First-principles data

Formula; Space group; System; Method; Remark; Result; experimental value
Tl2Zn4NbTa; P4/mmm; 1 + 1 superlattice; PBEsol+DMFT; -; computed E_g 0.00 eV; -
ScInTe2; P-6m2; 2 + 2 superlattice; optPBE-vdW; -; computed E_g 0.00 eV; -
Ti2ZrHfGe8; Pmm2; 2 + 2 superlattice; DFT-r2SCAN; doubtful: the k-mesh, or the interpolation on it, may be too coarse; density of states N(E) averaged over approximately E_F ± 0.4 eV 0.314 states/eV per atom; -
NiAu2Li2; Pmmn; 2 + 2 superlattice; BEEF-vdW; doubtful: the average over energy may be far from the value at the Fermi level itself, and can even change the other way; density of states N(E) averaged over approximately E_F ± 0.4 eV 0.618 states/eV per atom; -
NiO; P42/mmc; -; DFT-r2SCAN; -; incompressibility 215 GPa; NiO (bunsenite, periclase group, Fm-3m): bulk modulus = 195 GPa (adiabatic, from compression data, Birch-Murnaghan fit)
AlMn3Cr2; P4/mmm; -; WC; doubtful: it includes the strain energy of another functional's geometry; heat of formation -0.14 eV/atom; -
D022 TaAl3; I4/mmm; -; DFT-r2SCAN; -; density of states N(E) averaged over approximately E_F ± 0.4 eV 0.166 states/eV per atom; -
Co3NiCa2Sr2; Pmm2; 1 + 1 superlattice; MACE-MPA-0 (machine-learned potential); -; volume 24.6 Å3/atom; -